DFT results

surface reaction Al(acac)(ads) → Al(ads) + acac(ads) on Co(0001), acac: acetylacetonate / rev-vdW-DF2 (remark: the barrier may be far too high, as the path may not begin at the reactant's lowest pose) / Al-O separation at the saddle point for the dissociating bond 2.78 Å / imaginary frequency of the transition state (magnitude, rigid slab) 67 cm^-1 / Q<sub>ads</sub>^TS (Bader, net) -0.32 e / ZPE correction to E<sub>a</sub>,fwd -0.09 eV
Al–acac cleavage in Al(CH<sub>3</sub>CH(CH<sub>2</sub>)CH<sub>3</sub>)(acac)* forming Al(CH<sub>3</sub>CH(CH<sub>2</sub>)CH<sub>3</sub>)* and acac* on the Al/Ir-terminated (110) surface of IrAl, acac: acetylacetonate / rev-vdW-DF2 (remark: the saddle has no imaginary mode on a rigid slab; the surface itself rearranges) / Al-O separation at the saddle point for the dissociating bond 2.82 Å / Q<sub>ads</sub>^TS (Bader, net) -0.64 e / ZPE correction to E<sub>a</sub>,fwd -0.02 eV
reaction Al(hfac)I2* → AlI2* + hfac* on Al-terminated θ-CuAl2(001), hfac: hexafluoroacetylacetonate / rev-vdW-DF2 / Al-O separation at the saddle point for the dissociating bond 3.25 Å / imaginary frequency of the transition state (magnitude, rigid slab) 15 cm^-1 / Q<sub>ads</sub>^TS (Bader, net) -3.20 e / ZPE correction to E<sub>a</sub>,fwd -0.02 eV